Simulation summary

[r2SCAN] Na3Cu7S7 (R3m): density = 4.24 g/cm³, energy above competing phases = 5 meV/atom, cohesive energy = 3.61 eV/atom, states at Fermi level = 0.65 per eV per atom
[r2SCAN] tetragonal HgZr2 (I4/mmm, no. 139): density = 9.46 g/cm³, energy above competing phases = 30 meV/atom, cohesive energy = 4.14 eV/atom, states at Fermi level = 0.97 per eV per atom
[r2SCAN] monoclinic Re5CeB4 (P2/m, no. 10): density = 14.39 g/cm³, cohesive energy = 6.86 eV/atom, states at Fermi level = 0.514 per eV per atom
[PBEsol] monoclinic SrNa2P4O12 (C2, no. 5): density = 2.73 g/cm³